DFT results

| Formula | Symmetry | Method | E_f [eV/atom] |
|---|---|---|---|
| Ti2Nb | P-3m1 | PET-OMat-S (machine-learned potential) | 0.1 |